Calculated properties

Ir(111) surface under thermal ALD of Ir with IrCl₃, NH₃ and H₂ supplied in turn, doses: 10 Pa for 2 s then 100 Pa for 10 s then 100 Pa for 10 s, with 5 s purges
functional: a mean-field microkinetic model on r2SCAN+rVV10//rev-vdW-DF2 (worse than guessing on published processes)
remark: this model missed its lab check; unlimited, CVD-like growth from an endless supply of gas
net Ir growth per cycle (300 °C): 4.3 atoms/nm²
net Ir growth per cycle (400 °C): 93 atoms/nm²